{"formula": "V2MnFe", "sg": "P4/mmm", "case": "(110) facet, 4.0 Å film", "xc": "LDA", "remark": "doubtful: it includes the strain energy of another functional's geometry", "γ_surf [J m-2]": 3.22}
{"formula": "WMoGeSi3", "sg": "Amm2", "case": "(010) facet, 6.8 Å film", "xc": "r2SCAN+rVV10", "remark": "doubtful: it includes the strain energy of another functional's geometry", "γ_surf [J m-2]": 2.49}
{"formula": "KAg2AsO4", "sg": "I-42m", "case": "(100) surface, 8.8 Å film", "xc": "revPBE+D3(BJ)", "remark": "doubtful: it includes the strain energy of another functional's geometry", "γ_surf [J m-2]": 0.65}
{"formula": "CdMgSSe", "sg": "P3m1", "case": "(11-20) facet, 8.3 Å film", "xc": "PBE", "remark": "doubtful: it includes the strain energy of another functional's geometry", "γ_surf [J m-2]": 0.41}
{"formula": "TiCo2Al", "sg": "P4/mmm", "case": "(110) facet, 4.1 Å film", "xc": "vdW-DF-cx", "remark": "doubtful: it includes the strain energy of another functional's geometry", "γ_surf [J m-2]": 2.36}
{"formula": "zinc orthosilicate (Zn2SiO4)", "sg": "I-42d", "case": "(110) facet, 7.5 Å film", "xc": "SevenNet-0 (machine-learned potential)", "γ_surf [J m-2]": 0.84}
{"formula": "β-brass (CuZn)", "sg": "Pm-3m", "case": "(110) surface, 12.3 Å film", "xc": "PBE+D3", "remark": "doubtful: it includes the strain energy of another functional's geometry", "γ_surf [J m-2]": 1.76}
{"formula": "chalcopyrite CuBS2", "case": "(110) facet, 5.3 Å film", "xc": "revTPSS", "remark": "doubtful: it includes the strain energy of another functional's geometry", "γ_surf [J m-2]": 0.23}
{"formula": "SnSi2CGe2", "sg": "Cm", "case": "(010) surface, 7.4 Å film", "xc": "r2SCAN+D3(BJ)", "remark": "doubtful: it includes the strain energy of another functional's geometry", "γ_surf [J m-2]": 0.95}
{"formula": "face-centered cubic elemental ruthenium", "case": "(311) facet, 9.2 Å film", "xc": "PET-MAD-S 1.6 (machine-learned potential)", "γ_surf [J m-2]": 3.01}
{"formula": "Mg2ZnSi2", "sg": "P2/c", "case": "(001) facet, 16.7 Å film", "xc": "PBE", "remark": "doubtful: it includes the strain energy of another functional's geometry", "γ_surf [J m-2]": 0.80}
{"formula": "orthorhombic perovskite calcium zirconium trioxide", "case": "(100) facet, 8.7 Å film", "xc": "PBE", "γ_surf [J m-2]": 1.16}